Within HSE12s, a film, in (101) orientation, of PtNb₂ (~12 Å thick, outermost Nb replaced by V) is found to have a calculated VBM–CBM gap of 0.00 eV.